crystal; case; theory; net spin moment [μB/atom]
D019 Co3W; uniaxial strain ∥ [0001]: -3%; DFT-PBEsol; 0.1